{"compound": "ZnCoSi₂O₆", "space_group": "C2/c", "method": "r²SCAN+U", "⟨q_Bader⟩(Zn) [e]": 1.37, "⟨q_Bader⟩(Co) [e]": 1.45, "⟨q_Bader⟩(Si) [e]": 3.33, "⟨q_Bader⟩(O) [e]": -1.58}